{"compound": "amorphous SiO2 with 4.1 OH per 100 Å² of surface", "system": "reaction Ru(tmm)(CO)3 → Ru(tmm)(CO)2* + CO (Ru(tmm)(CO)3 = tricarbonyl(trimethylenemethane)ruthenium) at a full inhibitor layer of trimethoxy(phenyl)silane (bound by SiPh(OMe)3 + H* → SiC8H11O2* + CH4O; 2.1 per nm²), less one molecule per cell,, 1.45 nm² of surface per supercell", "method": "HSE06-D3(BJ)//r2SCAN+rVV10", "remark": "not checked against measurements; an unconfirmed saddle; one patch of a glass that a learned potential made; the reference layer relaxed to a lower form; the slab has a lower form", "transition-state energy (relative to the separated reactants) [eV]": 0.97, "activation barrier (from the adsorbed state) [eV]": 1.80, "shift of the transition-state energy by the inhibitor (inhibited less uninhibited surface, each at its best site) [eV]": 0.03}
{"compound": "a-InGaZnO4 at a low density of 5.24 g/cm³", "system": "In atom (neighbours O at 2.09, 2.12, 2.13, 2.16 and 2.26 Å; nearest metal In at 3.16 Å; 4.21 Å from the defect) at an O vacancy (charge +1; the missing O was bonded to 2 Ga and 1 Zn; nearest metals Ga at 1.8 Å, Ga at 1.8 Å, Zn at 2.2 Å, Ga at 3.2 Å and In at 3.4 Å)", "method": "HSE06 on r2SCAN geometries", "remark": "a learned potential made the glass; this form is never the stable one in HSE06", "net s spin on the atom (in its PAW sphere) [electrons]": 0.004, "net p spin on the atom (in its PAW sphere) [electrons]": 0.003, "net d spin on the atom (in its PAW sphere) [electrons]": 0.001}